Calculated properties

[r2SCAN meta-GGA] amorphous Hf80Y20 oxide (remark: a learned potential made the glass): static k value = 18.5
[r2SCAN with HSE06's shift] melt-quenched amorphous Sn₁₄As₅Te₉Se₇₂ (at.%) (remark: a learned potential made the glass; this method failed a lab check: Tauc gap, between like materials): computed optical band gap (Tauc) = 1.19 eV
[r2SCAN with HSE06's shift] amorphous Si80Ti20 oxide (remark: a learned potential made the glass): computed optical band gap (Tauc) = 4.89 eV, optical constant n at 633 nm = 1.593
[r2SCAN+rVV10] melt-quenched amorphous (TiO₂)₀.₄₂(ZrO₂)₀.₃₃₁(Nb₂O₅)₀.₁₀₅(SiO₂)₀.₁₄₄ (remark: a learned potential made the glass): mass density (ρ) = 4.359 g/cm³, Young modulus = 102 GPa, mean coordination of the cations = 5.74, average bond length = 1.986 Å, formation energy = -3.25 eV per atom
[r2SCAN with HSE06's shift] melt-quenched amorphous In₂O₃–SnO₂–Ga₂O₃ (58 mol% In₂O₃, 31.9 mol% SnO₂, 10.1 mol% Ga₂O₃) (remark: a learned potential made the glass): optical constant n at 633 nm = 2.090
[r2SCAN+rVV10] melt-quenched amorphous Ge₃₆Se₅₀S₁₄ (at.%) (remark: a learned potential made the glass): mass density (ρ) = 3.926 g/cm³, Young modulus = 17.6 GPa, mean coordination = 2.68, average bond length = 2.354 Å, formation energy = -0.217 eV per atom
[r2SCAN+rVV10] amorphous Ta51Hf49 oxide (remark: a learned potential made the glass): mass density (ρ) = 8.535 g/cm³, Young modulus = 116 GPa, mean coordination of the cations = 6.11, average bond length = 2.043 Å, formation energy = -3.34 eV per atom
[r2SCAN with HSE06's shift] melt-quenched amorphous (Ta₂O₅)₀.₄₃₂(Al₂O₃)₀.₁₆₈(WO₃)₀.₃₀₄(TiO₂)₀.₀₉₆ (remark: a learned potential made the glass): computed optical band gap (Tauc) = 4.30 eV, optical constant n at 633 nm = 1.979
[r2SCAN+rVV10] melt-quenched amorphous (SiO₂)₀.₆₆₇(P₂O₅)₀.₁₈₇(Al₂O₃)₀.₁₄₇ (remark: a learned potential made the glass): mass density (ρ) = 2.274 g/cm³, Young modulus = 59.2 GPa, mean coordination of the cations = 4.04, average bond length = 1.625 Å, formation energy = -2.82 eV per atom
[r2SCAN+D3] melt-quenched amorphous Ge₃₈Te₃₄.₁Se₂₇.₉ (at.%) (remark: a learned potential made the glass): formation energy = -0.0488 eV per atom
[r2SCAN meta-GGA] melt-quenched amorphous SiO₁.₄₅₅N₀.₃₆₄ (remark: a learned potential made the glass): static k value = 4.72
[r2SCAN meta-GGA] melt-quenched amorphous Si₀.₇₇Y₀.₁₈Al₀.₀₅O₁.₀₀₂N₀.₅₈₉ (remark: a learned potential made the glass): formation energy = -2.313 eV per atom
[r2SCAN+rVV10] amorphous In57Zn35W8 oxide (remark: a learned potential made the glass): mass density (ρ) = 6.637 g/cm³, Young modulus = 101 GPa, mean coordination of the cations = 5.20, average bond length = 2.089 Å, formation energy = -1.78 eV per atom
[r2SCAN with HSE06's shift] amorphous La33Ta29Ti20Ge18 oxide (remark: a learned potential made the glass): computed optical band gap (Tauc) = 4.67 eV, optical constant n at 633 nm = 2.057
[r2SCAN with HSE06's shift] melt-quenched amorphous Ge₃₃Sb₂₅Te₂₇S₁₅ (at.%) (remark: a learned potential made the glass; this method failed a lab check: Tauc gap, between like materials): computed optical band gap (Tauc) = 0.327 eV
[r2SCAN meta-GGA] melt-quenched amorphous Fe₅₅B₂₉P₁₆ (at.%) (remark: a learned potential made the glass): mass density (ρ) = 6.408 g/cm³, mean coordination = 10.6, average bond length = 2.356 Å, formation energy = -0.0445 eV per atom